Compound, Space group, Functional, Result
CrFeNb, "Amm2, orthorhombic", r²SCAN, first-neighbor distance r(Fe–Fe) 2.38 Å; first-neighbor distance r(Cr–Cr) 2.40 Å; NN Cr–Fe separation 2.43 Å; NN Nb–Fe separation 2.82 Å
C₁₁H₁₄ClNO, "P1̄, triclinic", r2SCAN+rVV10, NN H–N separation 1.02 Å; NN C–H separation 1.08 Å; NN C–O separation 1.24 Å; first-neighbor distance r(C–C) 1.39 Å; NN C–Cl separation 1.74 Å
AgAl₃La₃Si₂, "P6̄2m, hexagonal", r²SCAN, NN Ag–Al separation 2.81 Å; NN Al–Si separation 2.86 Å; NN La–Ag separation 3.03 Å
Br₉Mn₂Rb₃Tl, "P3̄m1, trigonal", r2SCAN+U+rVV10, NN Mn–Br separation 2.62 Å; NN Tl–Br separation 2.89 Å; NN Rb–Br separation 3.82 Å
Cd₂Cl₇KRb₂, "I4/mmm, tetragonal", r2SCAN+rVV10, NN Cd–Cl separation 2.56 Å; NN Rb–Cl separation 3.22 Å; NN K–Cl separation 3.56 Å
Mn₂Pd₃Pt₃, "Pmmm, orthorhombic", r²SCAN, NN Mn–Pd separation 2.75 Å; NN Pd–Pt separation 2.76 Å; first-neighbor distance r(Pt–Pt) 2.76 Å
B₂LuRu₃, "P6/mmm, hexagonal", r²SCAN, NN Ru–B separation 2.17 Å; first-neighbor distance r(Lu–Lu) 3.01 Å
Cr₃InS₈Zn₂, "R3̄m, rhombohedral", r²SCAN, NN Zn–S separation 2.33 Å; NN Cr–S separation 2.42 Å; NN In–S separation 2.57 Å